Simulation summary

ωB97M-V//ωB97X-D3(BJ) run on the gas-phase dissociative electron attachment e⁻ + GaMe2Cl → GaMeCl⁻ + CH3 (remark: not checked against measurements) finished: thermochemical threshold Eth(0 K) = 1.29 eV